According to BLYP, C₆MgN₆O₆Pb₂ (R3̄) has a calculated electronic band gap of 3.72 eV. According to HSE, TiVNb2N2 (Imm2) has a V/N of 12.7 Å³/atom.